GaInO4Zn (space group R3m, No. 160), Ta-for-In substitution, modeled as ordered, q = +2 defects at 1E20/cm³, 300 K, single-mode relaxation-time approximation, no phonon scattering by electrons or holes; PBEsol (partly with r²SCAN force constants) + T-matrix and Boltzmann transport (remark: the same calculation in r2SCAN missed its lab check on dopants that give free carriers; the defect's scattering is probably a little low; the real, disordered material conducts heat much less well); phonon mean free path (MFP) at which cumulative κ reaches 50% of the total 230 nm